Calculated properties

Task: estimate the DFT (PBE) result for the (010) surface of Si2GeN4 (P21/m) (4.5 Å film).
Answer: ⟨d_NN⟩ 1.716 angstrom, geometric slab thickness excluding atomic radii 3.678 angstrom and minimum atomic pair distance r_min 1.626 angstrom

Q: What does PBEsol+D3 give for Ca2SiCO6 (R32)?
A: The enthalpy of formation is -2.6 eV/atom.

Q: What does DFT (PBEsol) give for RbNaLi2O2 (Pmn2_1)?
A: The S-wave velocity of the polycrystalline material is 2.419 km s⁻¹ and the Debye temperature Θ_D from the average sound velocity is 319.1 K.

Task: estimate the DFT (PBEsol) result for a neutral Si vacancy (V(Si)) (site 1 of 2) in HfZrSi2O8 (I-4m2) (relative to the pure elements, supercell of 36 atoms).
Answer: E_f 15.2 eV

Task: estimate the DFT (PBE) result for the (110) surface of Ba2YTaO6 (Fm-3m) (12.0 Å film).
Answer: E_vac − E_CBM 2.8 eV

Task: estimate the DFT-LDA result for Sb incorporated on the Si sublattice (Sb(Si)) (site 1 of 4) in TiPt2PdSi4 (Pm) (doped with 6.25% antimony).
Answer: DOS within ~0.4 eV of E_F 0.518 states/eV per atom

Q: What does RPBE give for the (10-10) trigonal K2GeF6 surface (19.5 Å thick film)?
A: The ionization energy is 7.0 eV.

Task: estimate the PBE+D3(BJ) result for a 2D slab of CuI (P3m1) (N = 2 layers).
Answer: energy of cleavage 0.3 J/m2